DFT results

Formula  Space group  System  Functional  Remark  Result
rutile SnO2  P42/mnm  Mg on Sn's site, charge 0, spin 1, about C2v symmetry, nucleus: Sn with 6 O at 1.99 to 2.18 Å, 2.18 Å from the atom with the most spin, mean of 2 alike  DD-PBE0 on HSE06 geometries  -  Voronoi atomic spin population ρ -0.006 electrons
P substituting for Ni at the Σ5 (310)[001] symmetric tilt grain boundary in CsCl-type NiAl  -  3.86 solute atoms per nm²  PBEsol + Landauer transport  the same calculation in r2SCAN missed its lab check on pure metals' clean boundaries; may not be converged  impurity-induced excess boundary resistance (resistance × area) 0.663 fΩ m²; specific resistance 1.22 fΩ m²; electron reflection coefficient R (mean) 55.1 %; area-normalized Landauer conductance 0.4518 ×10¹⁵ S/m²
the aqueous equilibrium [Cd(C3H4N2)(H2O)5]²⁺ ⇌ [Cd(C3H4N2)(OH)(H2O)4]⁺ + H⁺  -  ligand, in any protonation state: imidazole  LC-ωPBE-D3(BJ)/SMD//B3LYP-D4 with no outer waters and a literature proton hydration energy  the same calculation in ωB97M-V/SMD missed its lab check; the method's mean absolute error on like measurements is 4.1 log units  pK_a at 25 °C 12.7
Ga on Se's site in free-standing monolayer GaSe  -  -  dielectric-dependent range-separated hybrid r2SCAN  -  largest stable q (signed) 1 e; lower limit of the stable charge-state range -1 e
amorphous Al2O3 surface bearing 7.2 OH groups per nm²  -  reaction [C5H7O2]* + Ru(EtCp)2 → EtCp* + [C5H7O2]Ru(EtCp)* (Ru(EtCp)2 = bis(ethylcyclopentadienyl)ruthenium) at a full inhibitor layer of acetylacetone (enol) (bound by Hacac + OH* → C5H7O2* + H2O; 3.6 per nm²), cell footprint 1.11 nm²  rev-vdW-DF2//r2SCAN+rVV10  not checked against measurements; a surface atom is drawn up, over an unknown barrier; from a constrained structure, not a true saddle; one patch of a glass that a learned potential made; the slab has a lower form  ETS − E(separated reactants) 3.46 eV
amorphous SiO2 surface bearing 4.1 OH groups per nm²  -  reaction O-H* + Hf(MeCp)2Me2 → O-Hf(MeCp)2Me* + CH4 (Hf(MeCp)2Me2 = dimethylbis(methylcyclopentadienyl)hafnium), lateral cell area 1.45 nm², under 10 Pa of gas  transition-state theory on HSE06-D3(BJ)//r2SCAN+rVV10  r2SCAN+rVV10 missed its lab check on sticking probabilities; one patch of a glass that a learned potential made; the slab has a lower form  Arrhenius activation energy of the reaction from the adsorbed state at 250 °C 0.57 eV; base-10 logarithm of the unimolecular rate constant from the adsorbed state in s⁻¹ at 250 °C 5.7; log10(k_−1/s⁻¹) for the reverse step at 250 °C -10.5; log10 of the reaction probability per surface collision at 250 °C -1.1
hydrogenated amorphous silicon carbonitride (SiCN:H) with 39% H (modelled as Si36N22C28H54)  -  one CH4 molecule, at one cell's lowest site, centred 2.88 Å from the nearest atom of the undisturbed glass, closest contact H to H 2.37 Å  rev-vdW-DF2 on r2SCAN+rVV10 geometries  not checked against measurements; the glass is a bond-switching model  gas insertion energy E_ins (w.r.t. the free gas, negative for binding) -0.38 eV
InGaZnO4 (amorphous)  -  Zn atom (bonded to 4 O; 3.88 Å from the defect) at interstitial H (charge -1; as H on metal; nearest metals Zn at 1.7 Å, Ga at 1.8 Å, Zn at 2.7 Å, Ga at 2.9 Å and Zn at 3.0 Å)  DFT-r2SCAN  such values missed their lab check; a learned potential made the glass; usually not the lowest form at this charge  C_Q (e²qQ/h) of ⁶⁷Zn 41.2 MHz; asymmetry parameter η of the electric field gradient tensor 0.29
amorphous Ga2O3  -  O atom (of those within 4 Å) whose 1s level changes most at an O vacancy (charge +2)  HSE06 ΔSCF on r2SCAN geometries  not checked against measurements; a learned potential made the glass; without the cell's charged background, about 0.2 eV higher per unit of positive charge; some sites aren't minima in HSE06; some sites include a lasting rearrangement of the glass  site-averaged O 1s CLS (16 sites, site BE minus mean O BE in the defect-free film) 0.43 eV; O 1s core-level binding energy shift relative to the O average in the defect-free film (minimum over 16 sites) 0.01 eV; ΔBE(O 1s) relative to the O mean in the defect-free film (max of 16 sites) 0.83 eV
amorphous indium gallium oxide with an atomic In:Ga ratio of 3:1  -  In atom (bonded to 6 O; 3.80 Å from the defect) at an O vacancy holding one H (charge +1; as H on metal; the missing O was bonded to 4 In; nearest metals In at 2.1 Å, In at 2.2 Å, In at 2.3 Å, In at 3.0 Å and Ga at 3.3 Å)  LAK on r2SCAN geometries  such values missed their lab check, which had only other elements; a learned potential made the glass  ¹¹⁵In C_Q 283 MHz
gaseous IrFCl3  -  name: trichlorofluoroiridium  PBE0-D3(BJ)//ωB97X-D3(BJ)  not checked against measurements; includes a large, rough spin-orbit shift  vertical ionisation energy (VIE) 10.68 eV
amorphous GeO2  -  reaction Ge-O + H2 → Ge-H + H-O of one molecule with one Ge-O bond, mean over 3 typical bonds  rev-vdW-DF2 on r2SCAN+rVV10 geometries  the same calculation in r2SCAN+rVV10 missed its lab check on reaction energies; a learned potential made the glass; reducing the cations instead may be far more favourable  ΔEr with respect to the isolated gas molecule and the empty glass host (exothermic if < 0) 0.43 eV
shorted thin-film capacitor of wurtzite-structured AlN(0001) with Co-terminated CoSi2(001) as top and bottom electrodes  -  ferroelectric thickness 8 cation layers, mismatch strain applied to fluorite-phase CoSi2, abrupt junctions, one domain  PBEsol on r2SCAN+rVV10 geometries  the same calculation in HSE06 missed its lab check; an electrode reconstructed  electron Schottky barrier height with polarization pointing away from the interface 3.05 eV; Φn (P pointing toward the interface) 1.78 eV; hole injection barrier at the electrode from which the polarization points away 1.13 eV; Φp (P pointing toward the interface) 2.40 eV
gas-phase reaction RhCl(CO)2 + H2 → RhH(CO)2 + HCl  -  -  transition-state theory on PBE0-D3(BJ)  not checked against measurements; the saddle lies below the separated products; a lower saddle may have been missed; oxidative addition wasn't searched  log10(k′/s⁻¹), with k′ the pseudo-first-order rate constant at 100 Pa co-reactant and 200 °C 0.0; log10(k′/s⁻¹), with k′ the pseudo-first-order rate constant at 100 Pa co-reactant and 300 °C 1.4; log10(k′/s⁻¹), with k′ the pseudo-first-order rate constant at 100 Pa co-reactant and 400 °C 2.1
iodine transfer from adsorbed SiI2N(C(CH3)(NCH3))(CH3) to the Si-terminated (111) face of CoSi2 (forming SiIN(C(CH3)(NCH3))(CH3)* + I*)  -  -  harmonic transition-state theory on optB88-vdW//rev-vdW-DF2  the same calculation in rev-vdW-DF2 missed its lab check on barriers  log10(kf/s⁻¹) at 200 °C 9.7; log10(kf/s⁻¹) at 300 °C 10.2; log10(kf/s⁻¹) at 400 °C 10.6; log10(k_rev/s⁻¹) at 300 °C, per site at unit coverages 7.2
gas-phase ZrClBr2 fragmenting into ZrClBr and atomic bromine  -  -  r2SCAN-D4//ωB97X-D3(BJ)  not checked against measurements  bond dissociation energy D_0 4.63 eV